{"compound": "GaSc3O (10-10)", "space_group": "P63/mmc", "system": "21.0-Å-thick slab", "method": "HSEsol", "computed band gap [eV]": 0.00}
{"compound": "Cr2WMo3Nb2N4", "space_group": "I4mm", "method": "r2SCAN", "remark": "doubtful", "computed band gap [eV]": 0.00}
{"compound": "FePt8", "system": "(100) film, about 8 Å thick ({110} on the underlying cubic axes), with Pd for the outermost Pt", "method": "HSE06", "computed band gap [eV]": 0.00}
{"compound": "Al2ScAg3O6", "space_group": "C2/m", "method": "LDA", "computed band gap [eV]": 1.73}
{"compound": "RuW2Ta3 (110)", "space_group": "P4/mmm", "system": "6.8-Å-thick slab", "method": "vdW-DF2", "computed band gap [eV]": 0.00}
{"compound": "AlScGe", "space_group": "I4/mmm", "method": "LDA", "computed band gap [eV]": 0.00}
{"compound": "Ga2Ir2LaSr (11-20)", "space_group": "P-3m1", "system": "6.4-Å-thick slab", "method": "HSEsol", "computed band gap [eV]": 0.00}
{"compound": "tetragonal AgCsCl2 (100)", "system": "5.0-Å-thick slab", "method": "HSEsol", "computed band gap [eV]": 4.19, "measured": "AgCsCl2 (Cmcm): optical gap = 4.38 eV (powder, indirect, microcrystals grown with NaCl additive (Na/Ag = 0.5), Tauc plot)"}